Computed values

Compound  System  Method  Remark  Result
α-cristobalite SiO2(101) with 4.9 single silanols per nm²  reaction O-AlMeCl* + H2O → O-AlMe(OH)* + HCl (co-reactant's ligand exchange; following O-H* + AlMe2Cl → O-AlMeCl* + CH4; the grafted Al is bonded to one O and one OH of the surface), 1.63 nm² cell  rev-vdW-DF2//r2SCAN+rVV10  not checked against measurements; includes a rearrangement of the surface  adsorption energy before reaction (negative if bound) -1.02 eV
Si(111)-(2×2) adatom and rest-atom structure, clean  etch step CH3F(g) → CH3 (on 1 Si) + F (on 1 Si) (CH3F breaking its C-F bond), 1.54 nm² slab cell  rev-vdW-DF2//r2SCAN+rVV10  not checked against measurements  adsorption energy before reaction (negative if bound) -0.25 eV; reaction energy (from the separated reactants to the product) -3.58 eV
hydroxylated α-Al2O3(0001), with 15.3 bridging OH per nm²  reaction O-H* + AlH3(NMe3) → O-AlH2(NMe3)* + H2 (first ligand exchange), A_cell = 1.37 nm²  rev-vdW-DF2//r2SCAN+rVV10  not checked against measurements  adsorption energy before reaction (negative if bound) -1.08 eV; reaction energy (from the separated reactants to the separated products) -1.50 eV; reaction energy (from the separated reactants to the separated products, at the best site found) -1.78 eV; reaction energy (from the separated reactants to the adsorbed products, before desorption) -1.60 eV; desorption energy of the gaseous product 0.09 eV
pristine AlN(11-20)  reaction Zn(C2H5)2(g) → ZnC2H5* + C2H5* (dissociative adsorption; ZnC2H5 goes to the N atom and C2H5 to the Al atom) at two bonded surface atoms (bare Al and bare N), A_cell = 1.07 nm²  r2SCAN+rVV10  not checked against measurements  adsorption energy before reaction (negative if bound) -2.32 eV
bare Re(0001)  reaction SiMe3(NMe2) → SiMe3* + NMe2* (dissociative adsorption), 1.05 nm² cell  RPBE//r2SCAN+rVV10  not checked against measurements  adsorption energy before reaction (negative if bound) 0.66 eV; reaction energy (from the separated reactants to the product) 0.35 eV
unpassivated Nb(110) surface  reaction W(CO)6 → W(CO)5* + CO* (dissociative adsorption), in-plane supercell area 1.23 nm²  RPBE//r2SCAN+rVV10  not checked against measurements  adsorption energy before reaction (negative if bound) -3.95 eV
Ge(100)-2×1 with both atoms of every dimer capped by a single H  reaction Ge-H* + WF6 → Ge-F* + WHF5 (ligand's swap with surface hydrogen), in-plane supercell area 1.28 nm²  HSE06-D3(BJ)//r2SCAN+rVV10 with a ωB97M-V cluster correction  not checked against measurements  adsorption energy before reaction (negative if bound) -0.39 eV; reaction energy (from the separated reactants to the separated products) 1.16 eV; reaction energy (from the separated reactants to the adsorbed products, before desorption) 0.22 eV; desorption energy of the gaseous product 0.94 eV
fluorinated (111)-oriented slab of bixbyite In2O3 with 3.4 × 10¹⁴ fluorine atoms per cm²  ligand transfer F* + SiHCl(CH3)2 → H* + SiFCl(CH3)2, which hands H to a top In atom (originally bonded to 3 O and 3 F), 1.78 nm² slab cell  ωB97M-V//r2SCAN+rVV10  not checked against measurements; the reagent may bind far more strongly at the surface's O  adsorption energy before reaction (negative if bound) -0.53 eV
(0001) face of beta-Si3N4 bearing 6.0 fluorine atoms and 6.0 NH groups per square nanometer  etch step (*N)2SiF2 + CF4(g) → (*N)SiF3 + *N(CF3) (CF4 breaking the Si-N back bond; once the site has reacted with 1 HF; the site also has a dative bond to *NH2), A_cell = 1.50 nm²  rev-vdW-DF2//r2SCAN+rVV10  not checked against measurements  adsorption energy before reaction (negative if bound) -0.16 eV; reaction energy (from the separated reactants to the product) 0.27 eV
hydroxylated wurtzite ZnO(0001) (5.6 bridging OH nm⁻²)  reaction O-H* + ZrCl4 → O-ZrCl3* + HCl (first ligand exchange), in-plane supercell area 1.08 nm²  HSE06-D3(BJ)//r2SCAN+rVV10  not checked against measurements; a more strongly bound state lies off this path; the polar slab has an unscreened field  adsorption energy before reaction (negative if bound) -3.87 eV
otherwise H-passivated C(110) diamond surface  reaction H(g) + CH3* → CH4(g) (abstraction by a radical) at a surface C atom, neighbouring C site occupied by H, cell area 1.07 nm²  RPBE//r2SCAN+rVV10  not checked against measurements  adsorption energy before reaction (negative if bound) 0.05 eV; reaction energy (from the separated reactants to the separated products) -2.48 eV; reaction energy (from the separated reactants to the adsorbed products, before desorption) -2.39 eV; desorption energy of the gaseous product -0.09 eV
hydroxylated monoclinic HfO2(-111), with 2.3 terminal OH and 2.3 bridging OH per nm²  reaction O-Hf(NEtMe)3* + O → O-HfO(NEtMe)2* + NEtMe (ligand's substitution by a radical; following O-H* + Hf(NEtMe)4 → O-Hf(NEtMe)3* + HNEtMe; the grafted Hf is bonded to two O of the surface), 1.31 nm² cell  r2SCAN+rVV10  not checked against measurements; an electron probably moves on adsorption; its electronic state is in doubt; the surface has already gained unpaired spins  adsorption energy before reaction (negative if bound) -1.94 eV
fluorinated monoclinic ZrO2(-111), with 18.0 F per nm²  ligand transfer F* + SiCl3(CH3) → Cl* + SiFCl2(CH3), which hands Cl to a top Zr atom (originally bonded to 5 F and 3 O), 1.33 nm² cell  r2SCAN+rVV10  not checked against measurements; the starting site has a lower form; the surface is metastable, as it has a lower form  adsorption energy before reaction (negative if bound) -0.52 eV; reaction energy (from the separated reactants to the separated products) -0.12 eV; reaction energy (from the separated reactants to the adsorbed products, before desorption) -0.27 eV; desorption energy of the gaseous product 0.15 eV
β-PbF2(111) surface  ligand transfer F* + SiHCl(CH3)2 → Cl* + SiHF(CH3)2, which hands Cl to a top Pb atom (originally bonded to 7 F), 1.35 nm² slab cell  r2SCAN+rVV10  not checked against measurements  adsorption energy before reaction (negative if bound) -0.48 eV
(100)-oriented LiF surface  ligand transfer F* + CH3OH → OCH3* + HF, which hands OCH3 to a top Li atom (originally bonded to 5 F), 1.18 nm² slab cell  rev-vdW-DF2//r2SCAN+rVV10  not checked against measurements  adsorption energy before reaction (negative if bound) -0.35 eV; reaction energy (from the separated reactants to the separated products) 1.02 eV; reaction energy (from the separated reactants to the adsorbed products, before desorption) 0.63 eV; desorption energy of the gaseous product 0.39 eV
clean In0.5Ga0.5As(110)  reaction Ga(CH3)3(g) → Ga(CH3)2* + CH3* (dissociative adsorption; Ga(CH3)2 goes to the As atom and CH3 to the Ga atom) at two bonded surface atoms (bare Ga and bare As), 1.46 nm² cell  RPBE//r2SCAN+rVV10  not checked against measurements; one random arrangement of the alloy  adsorption energy before reaction (negative if bound) 0.20 eV; reaction energy (from the separated reactants to the product) -0.04 eV